## (001)-oriented monoclinic KSbSe<sub>2</sub> surface in P2/c, film 18.8 angstroms in thickness
SCAN results
electron affinity χ: 3.9 eV

## rhombohedral Cd<sub>2</sub>SeTe in R3m, vanadium replacing Cd (next to 3 Se and 1 Te), on 1 of 14 sublattice sites
PBE0 results
total spin moment m<sub>s</sub> of the cell: 3 Bohr magnetons
largest local magnetic moment (spin contribution): 2.072 Bohr magnetons

## monoclinic TaW<sub>3</sub>GeSi<sub>7</sub> in Cm, neutral W vacancy (site 1 of 3), supercell size: 36 atoms, reference: pure elements
SevenNet-l3i5 (machine-learned potential) results
ΔE<sub>f</sub>: 3.1 eV

## trigonal Cs<sub>2</sub>Rb<sub>2</sub>WSeO<sub>6</sub> in P3
LDA results
remark: doubtful
CBM effective mass: 8.00 m_0

## Ce2Cu3Zn in Cm, (010) surface, 4.4 Å film
PBEsol results
computed energy gap: 0.0 eV

## (11-20)-oriented trigonal PbSiGe<sub>2</sub> surface in P3m1, film 10.4 angstroms in thickness
PBE results
electron affinity χ: 4.2 eV

## (110)-oriented cubic Ru surface in Fm-3m, film 6.7 angstroms in thickness
PBE results
average DOS within approximately ±0.2 eV of the Fermi level: 1.237 states/eV per atom

## (111)-oriented cubic SnF<sub>2</sub> surface in Fm-3m, film 6.7 angstroms in thickness
LAK results
remark: doubtful: it includes the strain energy of another functional's geometry
surface energy γ: 0.0 J m⁻²

## (100)-oriented monoclinic YAl<sub>3</sub>N<sub>4</sub> surface in C2/m, film 14.8 angstroms in thickness
MACE-MPA-0 (machine-learned potential) results
surface energy γ: 1.7 J m⁻²

## (110)-oriented cubic BP surface, film 9.6 angstroms in thickness
WC results
valence band maximum below the vacuum level: 5.4 eV

## hexagonal Sc<sub>3</sub>NTe<sub>3</sub> in P-62m, S replacing N, on 1 of 4 sublattice sites
PBEsol results
average DOS within approximately ±0.4 eV of the Fermi level: 0.266 states/eV per atom

## trigonal V<sub>3</sub>Co<sub>2</sub>NiSi<sub>3</sub> in P3m1, neutral Si vacancy (next to 4 Co), supercell size: 36 atoms, reference: pure elements
PBE results
ΔE<sub>f</sub>: 3.1 eV

## (001)-oriented α-MgH<sub>2</sub> surface, film 12.0 angstroms in thickness
PBE+D3 results
remark: doubtful: it includes the strain energy of another functional's geometry
surface energy γ: 0.9 J m⁻²

## (11-20)-oriented trigonal Si<sub>3</sub>C surface in P3m1, film 8.4 angstroms in thickness
r2SCAN results
valence band maximum below the vacuum level: 4.8 eV

## trigonal WMoS<sub>3</sub>Te in P3m1, neutral S vacancy (site 1 of 3), supercell size: 24 atoms, reference: pure elements
PET-OMat-S+D3(BJ) (machine-learned potential) results
ΔE<sub>f</sub>: 3.5 eV

## (110)-oriented orthorhombic Si<sub>2</sub>N<sub>2</sub>O surface in Cmc2<sub>1</sub>, film 14.1 angstroms in thickness
PBEsol results
electron affinity χ: 3.0 eV

## hexagonal GaTe in P6<sub>3</sub>/mmc, two-dimensional structure, number of layers: 2
PBE+D3+SOC results
electron affinity χ: 4.1 eV

## orthorhombic Ni<sub>2</sub>AuIn<sub>3</sub> in Cmmm
PBE results
remark: doubtful: the average over energy may be far from the value at the Fermi level itself, and can even change the other way
average DOS within approximately ±0.4 eV of the Fermi level: 0.481 states/eV per atom

## (11-20)-oriented hexagonal WMoN<sub>2</sub> surface in P-6m2, film 5.7 angstroms in thickness
r²SCAN+rVV10 results
average DOS within approximately ±0.2 eV of the Fermi level: 0.291 states/eV per atom

## 1T-CrTe<sub>2</sub> in P-3m1, two-dimensional structure, number of layers: 2
HSE06 results
largest local magnetic moment (spin contribution): 3.212 Bohr magnetons

## orthorhombic LaTi<sub>2</sub>BiO<sub>6</sub> in Pmm2
LDA results
total magnetic moment per atom: 0.0 μ_B/atom

## (11-20)-oriented trigonal PdNiAgIn<sub>2</sub> surface in P3m1, film 4.4 angstroms in thickness
PBEsol results
remark: doubtful
average DOS within approximately ±0.2 eV of the Fermi level: 0.632 states/eV per atom

## alpha-GeTe in R3m
PBE0@PBE results
computed E<sub>g</sub>^dir: 1.212 eV

## Al5P2As3 in Imm2, (100) surface, 4.0 Å film
PBE+D4 results
computed E<sub>g</sub>^dir: 2.127 eV